Calculated properties

compound; space group; system; method; remark; result
gaseous CuMe2; -; name: dimethylcopper; B2GP-PLYP-D3(BJ)//ωB97X-D3(BJ); "not checked against measurements; the double hybrid and the other functionals disagree"; "vertical electron affinity EA_v 2.13 eV; AEA 3.07 eV; vertical detachment energy of the anion 3.18 eV"
amorphous In-Zn mixed oxide with a molar In-to-Zn ratio of 1:5; -; "Zn atom (bonded to 4 O; 3.95 Å from the defect) at an O vacancy holding one H (charge -1; as H on metal; the missing O was bonded to 4 Zn; nearest metals Zn at 1.8 Å, Zn at 1.9 Å, Zn at 2.2 Å, Zn at 2.8 Å and Zn at 3.4 Å)"; HSE06 on r²SCAN geometries; "such values missed their lab check; a learned potential made the glass; it may ionize in a larger cell; metals trap two of the electrons, and in HSE06 such forms are almost never as stable as charge +1"; ⁶⁷Zn quadrupole coupling constant (C_Q) -20.2 MHz
amorphous Al2O3 with 7.2 OH/nm²; -; "reaction O-H* + Mo(MeCp)(CO)2(NO) → O-Mo(CO)2(NO)* + MeCpH (Mo(MeCp)(CO)2(NO) = dicarbonyl(methylcyclopentadienyl)(nitrosyl)molybdenum) at a full inhibitor layer of acetic acid (bound by AcOH + OH* → C2H3O2* + H2O; 5.4 per nm²), 1.11 nm² cell"; rev-vdW-DF2//r²SCAN+rVV10; "not checked against measurements; one patch of a glass that a learned potential made; the reference layer relaxed to a lower form; the slab has a lower form"; "saddle-point energy relative to the isolated reactants 2.57 eV; transition-state energy relative to the adsorbed state 3.10 eV; change in transition-state energy due to the inhibitor (inhibited − uninhibited, most favorable site on each) 2.27 eV; reaction energy before product desorption, relative to the separated reactants 2.00 eV; ΔE_r for non-interacting reactants going to non-interacting products 2.26 eV"
cobalt monosilicide; P2_13; Si interstitial (Si_i); PBEsol; "not checked against measurements; its lowest form is Si on Co's site plus Co interstitial"; "E_f,eff (300 °C, stoichiometric composition) 6.41 eV; association energy (energy cost of separating the pair) for Si on Co's site and Co interstitial 2.13 eV"